Computed values

pyridine adsorbed on GaN(10-10), with one F on each top Ga and one H on each top N, associative (non-dissociative) adsorption at 1.01 nm⁻² by HSE06-D3//r2SCAN+rVV10 (remark: not checked against measurements) -> adsorption energy (negative if bound) -0.80 eV
H-passivated Si(001)-(2×1) with −1.5% biaxial in-plane strain, neutral N atom on Si's site, surface cell area 2.29 nm² by HSE06-D3(BJ)//r2SCAN+rVV10 (remark: r2SCAN+rVV10 missed its lab check; includes a rearrangement of the surface) -> segregation energy from the ninth atomic layer to the third atomic layer (between the dimer rows) (negative if favourable) 0.29 eV, segregation energy from the ninth atomic layer to the third atomic layer (under a dimer row) (negative if favourable) -0.55 eV, segregation energy from the ninth atomic layer to the fourth atomic layer (between the dimer rows) (negative if favourable) 0.19 eV, segregation energy from the ninth atomic layer to the fourth atomic layer (under a dimer row) (negative if favourable) -0.22 eV, segregation energy from the ninth atomic layer to the sixth atomic layer (negative if favourable) 0.01 eV
rutile GeO2 (P42/mnm), Rh on Ge's site, charge 0, spin 1/2, about D2h symmetry, nucleus: Ge with 6 O at 1.86 to 1.92 Å, 2.9 Å from the atom with the most spin, mean of 2 alike by HSE06 -> quadrupole coupling eQVzz/h of ⁷³Ge -22.2 MHz, field-gradient asymmetry η 0.83, net spin on the atom (in its Voronoi cell) -0.001 electrons, net s spin on the atom (in its PAW sphere) -0.001 electrons, net p spin on the atom (in its PAW sphere) -0.001 electrons
adsorbed atomic I on the Al-terminated (001) surface of θ-phase CuAl2 with a preadsorbed Cu coverage of 21.9 nm⁻², 1.46 nm² surface supercell by rev-vdW-DF2 (remark: the surface itself rearranges; the layer rearranges into a lower form than its reference; the layer is metastable) -> shortest bond from adsorbate I to surface Cu 2.60 Å
antiparallel bilayer of CdI2-type ZnBr2 on GaSe in AbbA AcB stacking, registry given bottom first, anions in caps, strained to a shared lattice constant a by LDA (remark: not checked against measurements) -> energy relative to AbbA BaC stacking 48.27 meV per unit cell, interlayer spacing between the facing atomic planes 3.795 Å, electrostatic potential step (vacuum above minus below) 32.2 mV
rearranged a-Si3N4 slab with NH2 and NH species, one impact of a neutral 5 eV Cl atom, perpendicular impact, aimed 1.12 Å laterally from a N atom 4.2 Å beneath the top and 0.41 Å from a Si atom 5.2 Å beneath the top, 0 K slab, at the instant of greatest force on the projectile by RPBE on r2SCAN geometries (remark: not checked against measurements; one trajectory, not a mean; a learned potential made the glass) -> potential energy (relative to the slab at rest and the projectile far away) 3.00 eV
clean tantalum (110) surface, ordered monolayer of the carboxylic acid C7H5F9O2 (R-COOH → RCOO* + ½ H2, R = 1H,1H,2H,2H-perfluorohexyl), packing density 3.26 molecules/nm², 1 per supercell by r2SCAN+rVV10 on rev-vdW-DF2 geometries (remark: not checked against measurements) -> work function of the uncoated surface 5.00 eV
a-InGaZnO (In:Ga:Zn = 1:2:1), Ga atom (bonded to 6 O; 3.99 Å from the defect) at an O vacancy with one H 2.3 Å away (charge -1; as H on metal; the missing O was bonded to 1 In, 2 Ga and 1 Zn; the metals nearest to the vacant site are Ga at 1.6 Å, In at 1.7 Å, Ga at 2.5 Å, Zn at 2.6 Å and In at 3.7 Å) by r²SCAN (remark: not checked against measurements; a learned potential made the glass; metals trap two of the electrons, and in HSE06 such forms are almost never as stable as charge +1; without the cell's charged background, about 0.2 eV higher per unit of positive charge; with the core hole its sign may differ) -> initial-state Ga 1s binding-energy shift (relative to its element's mean in the defect-free film) -0.57 eV, initial-state Ga 1s binding-energy shift (relative to the same atom without the defect) -0.08 eV
bare α-Al2O3(0001), etch step CF3I(g) → CF3 (on 1 O) + I (on 1 Al), with the surface's O-Al and O-Al formed (CF3I breaking its C-I bond), 1.37 nm² cell by r2SCAN+rVV10 (remark: the saddle may be that of another motion; charges from the smooth valence density) -> total Bader charge of the atoms that came from the gas (at the transition state) -0.01 e
gaseous Zn(CH2SiMe3)Cl, name: chloro(trimethylsilylmethyl)zinc by binary-encounter-Bethe (BEB) theory on G0W0 levels//ωB97X-D3(BJ) (remark: not checked against measurements) -> total electron-impact ionization cross section at 12 eV 0.637 Å², total electron-impact ionization cross section at 15 eV 3.06 Å², total electron-impact ionization cross section at 20 eV 8.26 Å², total electron-impact ionization cross section at 30 eV 15.5 Å², total electron-impact ionization cross section at 50 eV 21.1 Å², total electron-impact ionization cross section at 70 eV 22.1 Å²
2H-MoS2 (P63/mmc), N on S's site next to Nb on Mo's site, 2H polytype, at the measured lattice, charge -1, Cs symmetry, local vibrational mode: the 3rd highest of 4 by RPBE -> harmonic wavenumber 525 cm-1
reaction CoCp2* → Co(cyclo[CCHCHCHCH])(Cp)* + H* on Co/Si-terminated CoSi(100) by harmonic transition-state theory on optB88-vdW//rev-vdW-DF2 (remark: the same calculation in rev-vdW-DF2 missed its lab check on barriers; an adsorbate's ring lies on the surface, and has nearly left its metal) -> log10 of the backward rate constant in s⁻¹ (300 °C, per site at unit coverages) 2.8
RuTi (Pm-3m, No. 221), Re_Ti defect, chemical-potential range limited by precipitation of the pure elements or by vacancies forming spontaneously, without other compounds as competing phases by r²SCAN (remark: not checked against measurements; may not be converged with the cell's size) -> solution energy (Ru-rich, Re from bulk Re) 0.90 eV, solution energy (Ti-rich, Re from bulk Re) 2.59 eV
magnesia, B_Mg defect, charge -1, C4v symmetry, local vibrational mode: the only one, mainly a stretch of O-B by r²SCAN (remark: its lab check passed, but had no case like this) -> isotope shift of the harmonic wavenumber (¹⁰B in place of ¹¹B at the defect's B) 27.5 cm-1, isotope shift of the harmonic wavenumber (¹⁸O in place of ¹⁶O at an O 1.35 Å from the defect's B) -28.6 cm-1
amorphous InGaZnO4 with 6.9 OH per nm², band of the bend of OH bonded to two Zn (mixed with the bend of OH bonded to Ga; the higher in wavenumber of 2 such; one mode per cell) at the reacting site before the step O-SiH3* + H2O → O-SiH2(OH)* + H2 (earlier: SiH3(NiPr2) binds at O-H and loses NiPr2 as HNiPr2), 1.2 nm² cell by PBEsol (remark: such values missed their lab check in r2SCAN+rVV10; one small patch, and a learned potential made the glass) -> harmonic wavenumber 895 cm-1
amorphous HfO2 sandwiched between W(110) electrodes with 6.2 additional O atoms/nm², N on O's site (1.3 Å outside the electrode's outer plane; nearest its centre are N at 0.0 Å, W at 2.0 Å and W at 2.1 Å) in a stack by PBEsol on r2SCAN geometries (remark: atoms' shifts narrowly missed their lab check; one small model of the interface; the stack has a lower, rebuilt form) -> initial-state O 1s binding-energy shift caused by the defect (one atom 2.9 Å from the defect's centre) -0.04 eV, initial-state Hf 4f binding-energy shift caused by the defect (one atom 2.9 Å from the defect's centre) 0.01 eV, initial-state O 1s binding-energy shift caused by the defect (one atom 3.1 Å from the defect's centre) 0.26 eV, initial-state O 1s binding-energy shift caused by the defect (one atom 3.2 Å from the defect's centre) 0.17 eV, initial-state W 4f binding-energy shift caused by the defect (one atom 3.2 Å from the defect's centre) 0.03 eV, initial-state O 1s binding-energy shift caused by the defect (one atom 3.5 Å from the defect's centre, the lower in value of 2 sorts there) -0.07 eV
rutile stannic oxide, Tc_Sn defect, charge 0, spin 3/2, about D2h symmetry, nucleus: Sn with 6 O at 2.06 to 2.07 Å, 3.71 Å from the atom with the most spin, mean of 4 alike, the higher in isotropic coupling's size of 2 such by HSE06 -> net spin on the atom (in its Voronoi cell) 0.003 electrons, net s spin on the atom (in its PAW sphere) 0.002 electrons, net p spin on the atom (in its PAW sphere) 0.001 electrons, net d spin on the atom (in its PAW sphere) 0.001 electrons
sinoite (disilicon dinitride oxide), N_O defect, N↑ − N↓ equivalent to 1 μB at q = 0 and 0 μB at q = -1 by HISS (remark: such values missed their lab check) -> relaxation energy (charge 0, from the geometry of charge -1) 1.15 eV, Huang Rhys factor (charge 0, from the geometry of charge -1) 17, effective phonon energy (charge 0, along the 0/-1 configuration coordinate) 61 meV, relaxation energy (charge -1, from the geometry of charge 0) 1.18 eV, Huang Rhys factor (charge -1, from the geometry of charge 0) 17, effective phonon energy (charge -1, along the 0/-1 configuration coordinate) 62 meV
trinickel aluminide (Pm-3m, No. 221), chemical (antisite) disorder, chemical long-range order 0.49 (1 ordered, 0 random), started with aligned moments, static atoms, averaged over all directions by LDA + Kubo-Greenwood on PBEsol geometries (remark: not checked against measurements; spin-orbit coupling, which is left out, would probably raise it; any ferromagnetism of this host is weak, and may not be real) -> residual resistivity of one spin channel alone (spin parallel to the starting moments) 130 μΩ cm, residual resistivity of one spin channel alone (spin antiparallel to the starting moments) 130 μΩ cm
IrAl (Pm-3m), Ar trapped at a vacancy of Al, Ar next to 8 Ir and 6 Al by r2SCAN+rVV10 on rescaled r2SCAN geometries (remark: not checked against measurements; the real crystal is probably full of vacancies, unlike this ideal one; the small cell strains the interstitial, raising its energy) -> binding energy of interstitial Ar to the vacancy (positive if they attract, without zero-point energy) 7.64 eV, binding energy of interstitial Ar to the vacancy (positive if they attract, with zero-point energy from r2SCAN) 7.65 eV
gaseous Ti(OMe)4(SMe2), name: (dimethyl sulfide)tetramethoxotitanium by ωB97M-V//ωB97X-D3(BJ) -> Ti 3d share of the extra electron's orbital in the relaxed anion 85 %, O 2p share of the extra electron's orbital in the relaxed anion 6 %, share of the extra electron's orbital in the relaxed anion that lies outside the free atoms' occupied shells 6 %, root-mean-square radius of the extra electron's orbital in the relaxed anion 1.2 Å
surface reaction CCHCH2CHCCH2CH2CO* + O* ⟶ CCHCH2CHCCHCH2CO* + OH* on the Pt(111) slab by harmonic transition-state theory on r2SCAN+rVV10//rev-vdW-DF2 (remark: the same calculation in rev-vdW-DF2 missed its lab check on barriers) -> log10 of the forward rate constant in s⁻¹ (200 °C, per site at unit coverages) -2.4, log10 of the forward rate constant in s⁻¹ (300 °C, per site at unit coverages) 0.4, log10 of the forward rate constant in s⁻¹ (400 °C, per site at unit coverages) 2.3, log10 of the backward rate constant in s⁻¹ (300 °C, per site at unit coverages) 0.1
α-cristobalite SiO2(101) with 4.9 single silanols per nm², band of the Si-O stretch of OH bonded to Si (mixed with the motion of the slab's own bonds; bend of OH bonded to Si; 7 modes per cell) at the reacting site after the step Sn-O-H* + HfCl4 → Sn-O-HfCl3* + HCl (earlier: SnCl4 binds at O-H and loses Cl as HCl, then H2O replaces the grafted group's Cl with OH, releasing HCl (three times)), 1.6 nm² cell by r2SCAN+rVV10 (remark: such values missed their lab check in r2SCAN+rVV10; the product may have lower forms) -> harmonic wavenumber (intensity-weighted mean) 955 cm-1, harmonic wavenumber with D in place of H 934 cm-1
gaseous IrBr2, name: iridium dibromide by G0W0@ωB97X-D3(BJ)//ωB97X-D3(BJ) (remark: not checked against measurements) -> binding energy of occupied level 7 (counted from the highest, with levels of like energy grouped) 11.7 eV, binding energy of occupied level 8 (counted from the highest, with levels of like energy grouped) 11.9 eV, binding energy of occupied level 9 (counted from the highest, with levels of like energy grouped) 12.4 eV, binding energy of occupied level 10 (counted from the highest, with levels of like energy grouped) 13.7 eV, binding energy of occupied level 11 (counted from the highest, with levels of like energy grouped) 14.3 eV, binding energy of occupied level 12 (counted from the highest, with levels of like energy grouped) 14.9 eV